Calculated properties

HSE06 predicts that In2TiO5 (Pnma) has an E_f of -2.2 eV per atom.
HSE06 gives Ag2HgSiSe2S2 (C2) an E_f of -0.4 eV per atom.
r2SCAN predicts that Zn3Sc3N (Fd-3m, #227) has an E_f of -0.9 eV per atom.
r2SCAN gives ZnCd2MgSe4 (I-4, #82) an E_f of -1.0 eV per atom.
r2SCAN predicts that Sn5Se7 (C2/m, #12) has an E_f of -0.4 eV per atom.
r2SCAN predicts that GaScSr2O5 (Ima2, #46) has an E_f of -3.1 eV per atom.
r²SCAN+rVV10 predicts that La7GeP5 (C2/m, #12) has an E_f of -1.5 eV per atom.
r2SCAN gives PtCu7 (Fm-3m) an E_f of -0.1 eV per atom.
r²SCAN+rVV10 gives Al2Ge4O11 (P-1, #2) an E_f of -2.2 eV per atom.
HSE06+D3 gives GaZn2O2N (Cmc21, #36) an E_f of -1.2 eV per atom.
r²SCAN+rVV10 gives spinel Mg2GeO4 an E_f of -2.6 eV per atom.
r²SCAN+U predicts that GaFeMgO4 (P4122, #91) has an E_f of -2.3 eV per atom.